Ce2Si3Tc (P6/mmm)
functional: PBE
total magnetic moment per atom: 0.00 μB per atom

FFeO (Cm)
functional: HSE06
formation energy from the elements: -2.16 eV per atom